| compound | system | theory | remark | initial-state Bader charge of Rh (no core hole) [e] | Bader charge on core-ionised Rh, counting the hole's positive charge [e] |
|---|---|---|---|---|---|
| bare Rh(111) | surface Rh atom (bonded to 9 Rh, and to 2 C of the adsorbate; 0.2 Å above the adsorbate-free surface's top heavy atom; one of 2 alike) beside intact adsorbed MgCp2, coverage 1.01 per nm² | r²SCAN on r²SCAN+rVV10 geometries | partly dissociated, with a bond stretched by over 18%; at best metastable, as a reacted form is lower | 0.05 | -0.06 |